Al5DyNiPt3 [Cm, monoclinic]
functional: r²SCAN
remark: 4f moments left out
magnetic moment: 0.00 μ_B/atom

CsK3Se4 [C2, monoclinic]
functional: r²SCAN+rVV10
magnetic moment: 0.00 μ_B/atom

LaNiSnH [Pnma]
functional: r²SCAN+rVV10
magnetic moment: 0.00 μ_B/atom

O6RaSr2Te [R3, rhombohedral]
functional: GGA-PBEsol
magnetic moment: 0.00 μ_B/atom